First-principles data

With DD-PBE0 on HSE06 geometries, we obtain for tin-site silicon in rutile tin dioxide (charge +1, spin 1/2, about C2v symmetry, nucleus: Sn with 6 O at 2.05 to 2.14 Å, 4.13 Å from the atom with the most spin, mean of 4 alike) (remark: the isotropic part lacks core polarization) a Fermi contact term of the ¹¹⁹Sn hyperfine interaction of 7.51 MHz and an anisotropic ¹¹⁹Sn hyperfine coupling constant b (A∥ = a + 2b) of -0.40 MHz.